crystal, space group, theory, result
Na2AuSn3, P63/mmc, r2SCAN, Re ε_r at 633 nm wavelength 20; imaginary part of the dielectric function at 633 nm 29
AgMg3Se4, Pm-3m, r2SCAN, "unscreened free-carrier plasma energy ħω_p 3.25 eV; lowest plasmon energy 1.22 eV; extent of the optically clear region above the plasmon energy 0.00 eV; solar absorptance of an opaque sample 71 %; visible light transmittance of a 10 nm film 86 %; mean ε2 over 800–2500 nm (interband only, no Drude term) 4.9"
YCr6S8, R-3, r2SCAN, average QTAIM atomic volume of Y 15.9 Å^3; average QTAIM atomic volume of Cr 10.6 Å^3; average QTAIM atomic volume of S 23.6 Å^3
FeNi7Rh2, P-1, r2SCAN, atomic volume 11.4 Å³/atom
Ir2CrGa, P4/mmm, r2SCAN, atomic volume 13.7 Å³/atom
MgPd2Ga2, P4/mbm, r2SCAN, Drude plasma energy ħΩ_p 5.06 eV; rms electron group velocity at E_F 9.26 ×10⁵ m/s; bulk resistivity × electron mean free path 18.5 ×10⁻¹⁶ Ω m²; lowest free-carrier plasma energy 4.78 eV; largest principal plasma frequency 5.57 eV; ρ_0λ along the best axis 14.7 ×10⁻¹⁶ Ω m²
MgH2P2O6·4H2O, P-1, r²SCAN+rVV10, elastic stiffness constant C45 -3.7 GPa; elastic stiffness constant C46 -3.2 GPa; elastic stiffness constant C56 3.9 GPa
RhPd2Cu9, P4/mmm, r2SCAN, number of electrons in occupied 4d states per Rh atom 8.7; mean energy of the filled rhodium 4d states measured from the Fermi level -2.09 eV; number of electrons in occupied 4d states per Pd atom 9.5; mean energy of the filled palladium 4d states measured from the Fermi level -2.98 eV; number of electrons in occupied 3d states per Cu atom 9.8; mean energy of the filled copper 3d states measured from the Fermi level -2.53 eV